Calculated properties

wurtzite GaN, defect pair of substitutional In on the Ga site and a Ga vacancy defect, charge -1, spin 1, about Cs symmetry, nucleus: Ga with 4 N at 1.85 to 1.98 Å, 3.3 Å from the atom with the most spin, mean of 2 alike / DD-PBE0 on HSE06 geometries (remark: the isotropic part lacks core polarization) / ⁶⁹Ga isotropic hyperfine coupling: -8.28 MHz / ⁶⁹Ga anisotropic hyperfine parameter b (A∥ = a + 2b): 0.42 MHz
beta-Ga₂O₃, defect pair of substitutional Be on the Ga site and substitutional Li on the Ga site, charge -2, spin 1/2, on the Ga site with 4 O at a mean 1.84 Å and the Ga site with 6 O at a mean 2.00 Å, about C1 symmetry, nucleus: Ga with 4 O at 1.82 to 1.88 Å, 1.88 Å from the atom with the most spin / HSE06 (remark: the isotropic part lacks core polarization) / ⁶⁹Ga isotropic hyperfine coupling: -96.7 MHz / ⁶⁹Ga anisotropic hyperfine parameter b (A∥ = a + 2b): 1.67 MHz